DFT results

With PBEsol, we obtain for Mg2Hg3Se5 [Imm2, #44] (remark: doubtful: the gap is so narrow that the bands may be inverted) a me* of 0.04 m0.